First-principles data

## Au2CuInSn (P3m1), -4.5% biaxial strain in the (11-20) plane
CHGNet 0.3.0 (machine-learned potential) results
cell volume per atom: 21 Å³/atom

## La2TiMnO6 (Fm-3m)
PBEsol results
magnetization M: 0.1 μ_B/atom

## rutile vanadium dioxide, -2% uniaxial strain along [001]
PBEsol results
density of states N(E) averaged over approximately E_F ± 0.2 eV: 0.523 states/eV per atom
degree of spin polarisation around E_F: 69.71 %
maximum local spin moment: 0.945 Bohr magnetons
strain energy: 4.345 meV per atom
uniaxial stress (tension positive): -6.744 GPa

## pyrochlore cadmium pyroantimonate
MACE-MPA-0 (machine-learned potential) results
bulk modulus B: 146 GPa

## CaSn3O4, atomically thin sheet, +1% biaxial strain in its plane
PBE results
strain energy: 0.916 meV per atom
average in-plane stress (tensile positive): 0.510 N/m

## Hf3MoN4 (Imm2), on the lattice of Hf3ZrN4
TPSS results
density of states N(E) averaged over approximately E_F ± 0.2 eV: 0.438 states/eV per atom

## GeSi7 (P-43m), +1% uniaxial strain along [111]
MACE-MPA-0 (machine-learned potential) results
strain energy: 0.937 meV per atom
uniaxial stress (tension positive): 1.468 GPa

## Mg2AsI (R3m), +3% uniaxial strain along [11-20], other dimensions held
SCAN results
computed E_g: 1.1 eV